{"formula": "Ag₃Cu₃In₂", "sg": "Pm, #6", "xc": "PW91", "density of states within about 0.2 eV of the Fermi level [states/eV per atom]": 0.302}
{"formula": "WNbO4", "sg": "Cmmm", "xc": "PBEsol", "density of states within about 0.2 eV of the Fermi level [states/eV per atom]": 0.501, "shear modulus (Hill average) [GPa]": 127.2, "Young's modulus (Hill average) [GPa]": 330.8, "Poisson's ratio (Hill average)": 0.301, "longitudinal speed of sound in a polycrystal [km/s]": 7.316, "transverse speed of sound in a polycrystal [km/s]": 3.905}
{"formula": "Hg", "sg": "P6/mmm", "case": "-0.8% uniaxial strain along [0001]", "xc": "WC", "remark": "doubtful", "density of states within about 0.2 eV of the Fermi level [states/eV per atom]": 0.181}
{"formula": "HfTa2MoC4", "sg": "R3m", "case": "+3% uniaxial strain along [1-100]", "xc": "r2SCAN", "density of states within about 0.2 eV of the Fermi level [states/eV per atom]": 0.325, "energy relative to the unstrained cell [meV/atom]": 14.78, "uniaxial stress, positive in tension [GPa]": 13.96}